DFT results

Crystal  System  Functional  Remark  Result
wz-CoO(0001) with 5.7 bridging OH nm⁻², as a model of the native oxide on cobalt  reaction [C4H9S]* + MoCl5 → Cl* + [C4H9S]MoCl4 at a full inhibitor layer of butanethiol (bound by BuSH + OH* → C4H9S* + H2O; 5.7 per nm²), less one molecule per cell,, 1.40 nm² supercell  rev-vdW-DF2//r2SCAN+rVV10  not checked against measurements; from a constrained structure, not a true saddle; its electronic state is in doubt; the top may be a constrained point on the way into the layer; this method nearly closes the oxide's gap  transition-state energy referenced to the reactants at infinite separation 0.48 eV
a-HfO2 with an OH site density of 6.7 sites/nm²  reaction [C2H5S]* + Hf(NMe2)4 → NMe2* + [C2H5S]Hf(NMe2)3 (Hf(NMe2)4 = tetrakis(dimethylamido)hafnium) at a full inhibitor layer of ethanethiol (bound by EtSH + OH* → C2H5S* + H2O; 3.3 per nm²), less one molecule per cell,, 1.19 nm² supercell  rev-vdW-DF2//r2SCAN+rVV10  not checked against measurements; an unconfirmed saddle; one patch of a glass that a learned potential made  transition-state energy referenced to the reactants at infinite separation -0.42 eV; surface reaction barrier starting from the adsorbed state 0.64 eV
a-Al2O3  reaction Al-O + NH3 → Al-NH2 + H-O of one molecule with one Al-O bond, for one 1.83 Å Al–O bond chosen for its low-energy transition state, attacked Al coordinated by 5 O, leaving O by 3 Al, Al–O–Al angles 118° and 148° to that bond  rev-vdW-DF2 on r2SCAN+rVV10 geometries  barely checked against measurements; a learned potential made the glass; other bonds change too; probably about 0.2 eV too low, to judge by coupled cluster on molecules; the search is unsure in glasses with a metal; includes a lasting rearrangement of the glass  barrier height ΔE‡ relative to the infinitely separated molecule and glass 0.46 eV
β-Si3N4(0001) with 6.0 OH and 6.0 NH per nm²  reaction O-H* + Ru(EtCp)2 → O-Ru(EtCp)* + EtCpH (Ru(EtCp)2 = bis(ethylcyclopentadienyl)ruthenium) at a full inhibitor layer of bis(dimethylamino)dimethylsilane (bound by SiMe2(NMe2)2 + H* → SiC4H12N* + C2H7N; 2.0 per nm²), 1.50 nm² cell  r2SCAN+rVV10  not checked against measurements; from a constrained structure, not a true saddle; the slab has a lower form  transition-state energy referenced to the reactants at infinite separation 3.52 eV; surface reaction barrier starting from the adsorbed state 4.11 eV; TS energy on the inhibited surface relative to that on the uninhibited surface, each at its best site 2.66 eV